formula, space group, theory, remark, result
monoclinic SiH3F, P2_1/c, r²SCAN+D3(BJ), doubtful, harmonic mean of the directional hole effective masses 2.429 m_0
orthorhombic SnCl3Br, Pmn2_1, HSE06+D3, -, average electron effective mass 0.88 m_0